DFT results

compound & case & method & Bader atomic charge q(C) in the electronic ground state [e] & final-state partial charge on C from Bader analysis, including the charge of the core hole [e] & number of electrons gained by the adsorbate on core-hole formation from Bader analysis, which overestimates the charge transfer & max–min spread in initial-state C 1s chemical shifts among like atoms [eV] \\
\hline
bare (100)-oriented silicon surface with asymmetric dimers in a primitive (2×2) pattern & C atom (bonded to 2 H, N and C; C-N 1.46 Å, C-C 1.53 Å; one of 2 alike) of intact adsorbed Hf(NEtMe)4, coverage 0.42 per nm² & r2SCAN on r2SCAN+rVV10 geometries & 0.37 & -0.76 & 0.22 & 0.19 \\